1. BaSrMgAs2 (space group No. 36): PET-OMAD-S (machine-learned potential) formation enthalpy -1.08 eV per atom
2. GdFClI (space group No. 160): HSE06+D3(BJ) formation enthalpy -2.93 eV per atom
3. AgAl2AsSe2 (space group No. 119): r2SCAN+SOC formation enthalpy -0.68 eV per atom
4. YCuSTe (space group No. 166): PBEsol formation enthalpy -1.14 eV per atom